{"compound": "clean (111) surface of platinum", "system": "reaction C4H7O* + H2O → butanal + OH* at a full inhibitor layer of butanal (bound by butanal → C4H7O* + ½ H2; 5.4 per nm²), lateral cell area 1.67 nm², under 10 Pa of gas", "method": "transition-state theory on rev-vdW-DF2//r2SCAN+rVV10", "remark": "r2SCAN+rVV10 missed its lab check on layers' densities and losses", "activation energy for reaction out of the adsorbed state from the Arrhenius equation at 250 °C [eV]": 1.48, "log10 of the rate constant from the adsorbed state in s⁻¹ at 250 °C": -2.1, "log10 of the backward rate constant (s⁻¹) at 250 °C": 7.4, "log10 of the reactive sticking coefficient at 250 °C": -18.4}